We ran DD-PBE0 on the N_O defect in a-In-Ga-Zn-O with a cation ratio of In:Ga:Zn = 4:1:1 (at an O site originally bonded to Ga at 1.98 Å, Zn at 2.05 Å, In at 2.11 Å, In at 2.21 Å) (remark: a learned potential made the glass; not checked against measurements, and a related check on crystals missed; a single hole may be bound too weakly; one site in one model; may include the glass's own relaxation) and found that its transition level below conduction band (0/-1) is 1.33 eV and its transition level above valence band (0/-1) is 1.71 eV.
When the nitrogen-on-oxygen substitutional defect in InGaZnO$_{4}$ (amorphous, low density, 5.24 g/cm³) (at an O site originally bonded to Ga at 1.82 Å, Zn at 1.90 Å, In at 2.11 Å) is calculated with HSE06 (remark: a learned potential made the glass; not checked against measurements, and a related check on crystals missed; a single hole may be bound too weakly; one site in one model), the transition level below conduction band (+1/0) is 1.56 eV and the transition level above valence band (+1/0) is 1.10 eV.
We ran r2SCAN on an O$_{2}$_i molecule in a-In-Ga-Zn-O at an In:Ga:Zn atomic ratio of 3:1:1 (at a site beside a void where it rests at charge 0 as a triplet O2 molecule, with O bonded to In at 2.59 Å, and O bonded to no metal) (remark: a learned potential made the glass; not checked against measurements, and a related check on crystals missed; one site in one model; includes a lasting rearrangement of the glass) and found that its transition level below conduction band (0/-1) is 0.28 eV.
We ran DD-PBE0 on O_i defect in amorphous In-Ga-Zn oxide, cation ratio In:Ga:Zn = 2:1:2 (at a site where it rests at charge 0 as a peroxide ion, with O bonded to Ga at 1.98 Å, In at 2.24 Å, and O bonded to Zn at 1.95 Å, Zn at 1.99 Å) (remark: a learned potential made the glass; not checked against measurements, and a related check on crystals missed; a single hole may be bound too weakly; one site in one model; a lower form of another sort isn't counted) and found that its transition level below conduction band (0/-1) is 0.56 eV, its transition level below conduction band (-1/-2) is 1.84 eV, its transition level above valence band (0/-1) is 2.51 eV and its transition level above valence band (-1/-2) is 1.23 eV.
When H_i defect in amorphous In-Ga-Zn oxide, cation ratio In:Ga:Zn = 10:1:1 (177-atom sample no. 5) is calculated with HISS (remark: a learned potential made the glass; not checked against measurements), the transition level below conduction band (+1/-1, between each charge's most stable site, counting only the hydride at -1) is -1.05 eV and the transition level below conduction band (+1/-1, between each charge's most stable site) is -0.79 eV.
When substitutional Sn on the N site (Sn_N) in freestanding monolayer h-BN is calculated with dielectric-dependent range-separated hybrid r2SCAN (remark: the conduction band edge is a weakly bound state; such values missed their lab check), the transition level below conduction band (+1/0) is 5.32 eV and the transition level below conduction band (0/-1) is 2.82 eV.
We ran HISS on F on O's site in amorphous In-Ga-Zn oxide (In:Ga:Zn = 1:1:2) (at an O site originally bonded to In at 2.04 Å, Zn at 2.07 Å, Zn at 2.10 Å, In at 2.17 Å) (remark: a learned potential made the glass; not checked against measurements; one site in one model) and found that its transition level below conduction band (+1/-1) is 0.16 eV.
When N-doped amorphous Ga-Zn-O (one N_O, Ga:Zn = 1:2) (at an O site originally bonded to Ga at 1.87 Å, Zn at 1.99 Å, Zn at 2.20 Å, Zn at 2.21 Å) is calculated with HSE06 (remark: a learned potential made the glass; not checked against measurements, and a related check on crystals missed; a single hole may be bound too weakly; one site in one model), the transition level below conduction band (+1/0) is 1.79 eV, the transition level below conduction band (0/-1) is 1.11 eV, the transition level above valence band (+1/0) is 0.76 eV and the transition level above valence band (0/-1) is 1.45 eV.
We ran HISS on Cl on O's site in amorphous In-Ga-Zn oxide (In:Ga:Zn = 2:1:1) (at an O site originally bonded to Ga at 1.86 Å, Ga at 1.88 Å, Zn at 2.10 Å, In at 2.14 Å) (remark: a learned potential made the glass; not checked against measurements; one site in one model) and found that its transition level below conduction band (+1/-1) is -1.13 eV.
When the F_O defect in a-In-Ga-Zn-O with a cation ratio of In:Ga:Zn = 1:4:1 (at an O site originally bonded to Ga at 1.91 Å, Zn at 1.92 Å, In at 2.44 Å) is calculated with HSE06 (remark: a learned potential made the glass; not checked against measurements; one site in one model), the transition level below conduction band (+1/-1) is -0.43 eV.
We ran HSE06 on O_i defect in amorphous In-Ga-Zn oxide, cation ratio In:Ga:Zn = 1:3:2 (at a site where it rests at charge 0 as a peroxide ion, with O bonded to Zn at 2.06 Å, In at 2.16 Å, Zn at 2.17 Å, and O bonded to Zn at 1.94 Å, Zn at 1.99 Å) (remark: a learned potential made the glass; not checked against measurements, and a related check on crystals missed; the RPA puts such levels lower in energy; one site in one model) and found that its transition level below conduction band (0/-2) is 1.28 eV.
We ran HSE06 on V_O defect in amorphous In-Ga oxide, In/Ga = 1/2 (180-atom sample no. 1) (remark: a learned potential made the glass; not checked against measurements; the RPA puts such levels lower in energy; corrected for the glass's own relaxation) and found that its transition level below conduction band (+2/0, between each charge's most stable site) is -0.22 eV.